DFT results

The (0001) surface plane of Nb₃HC₂O in P3̄m1 was studied in r²SCAN, where its work function equals 6.61 eV.

Zr4CN3 in P63/mmc was studied in r²SCAN, where its bulk modulus equals 252 GPa.

Within r²SCAN, CsV7O16 in P-4 (remark: the magnetic order is undecided) is found to have a largest atomic moment of 0.80 μB, a magnetisation of 0.10 T, a size of the spin polarisation at Fermi level of 57 % and a lead of parallel spins over the best other order of 2.5 meV per magnetic atom.

Within r²SCAN+U, copper manganese vanadium oxide (CuMnVO₄) in Cmcm is found to have a net moment of 0.00 μB per atom.

PbZn₈Ge₃O₁₆ in P2 was studied in r²SCAN, where its volume equals 10.9 Å³ per atom.

zirconium thallium carbide (Zr₄Tl₂C₃) in R3̄m was studied in r²SCAN, where its energy of formation equals -0.76 eV per atom.

Within r²SCAN, titanium manganese silicide (Ti₃Mn₂Si₃) in P6₃/mcm is found to have a theoretical band gap of 0.00 eV.

Tl₂MgB₄O₁₀ in P2₁/c was studied in r²SCAN, where its bulk modulus equals 175 GPa.

niobium tin carbide (Nb₁₆Sn₅C₁₂) in P6̄m2 was studied in r²SCAN, where its volume equals 13.9 Å³ per atom.

silver niobium vanadium sulfide (AgNb₃VS₈) in R3m was studied in r²SCAN+rVV10, where its volume equals 18.6 Å³ per atom.

Within r²SCAN, Lu₂Al₂S₂F₇ in I4/mmm is found to have a shear modulus of 61 GPa and a Young's modulus of 154 GPa.

titanium nickel germanide (Ti₄₇NiGe₄₈) in Pm was studied in r²SCAN, where its energy of formation equals -0.60 eV per atom.

Within r²SCAN+rVV10, titanium cobalt silicide (Ti₆CoSi₂) in P6̄2m is found to have a bulk modulus of 150 GPa.

Within r²SCAN, the (130) surface of Ti2O3 in Immm is found to have a work function of 2.73 eV. Experimentally, Ti2O3 (R-3c) has a work function of 3.9 eV (single crystal, (10-12) face, UHV cleaved).

The (0001) surface plane of Ti₅Ta₃Al₂B₈C₂ in P6₃/mmc was studied in r²SCAN, where its surface energy equals 2.43 J/m².

titanium phosphide (Ti₈P₉) in P6₃/mmc was studied in r²SCAN, where its net moment equals 0.00 μB per atom.

Sr13Pd2 in P-1 was studied in r²SCAN+rVV10, where its net moment equals 0.10 μB per atom.

Mn7Co in Im-3m was studied in r²SCAN, where its energy of formation equals -0.02 eV per atom.

H at an interstitial site in Au₂InGaAlSn in P4̄m2 was studied in r²SCAN, where its binding energy of one added H atom equals -1.05 eV, its volume that one added H atom takes up equals 9.2 Å³ and its change of the cell's net moment with one H atom added equals 0.00 μB.

Within r²SCAN, the (100) surface plane of hafnium germanide (HfGe) in Fm3̄m is found to have a work function of 4.40 eV.

Within r²SCAN+rVV10, a neutral vacant Nb site in NbS₃-I (Nb-rich chemical potentials) is found to have a defect formation energy of 4.83 eV.

Within r²SCAN+rVV10, lithium zinc selenide (Li₂ZnSe₂) in Pmn2₁ is found to have a volume of 20.0 Å³ per atom.

BeIn₁₅As₁₅Te in Cm was studied in HSEsol, where its density equals 5.69 g/cm³ and its energy above competing phases equals 14 meV/atom.

yttrium hafnium niobium oxide (YHfNbO₆) in P2/c was studied in HSE06, where its theoretical band gap equals 5.17 eV.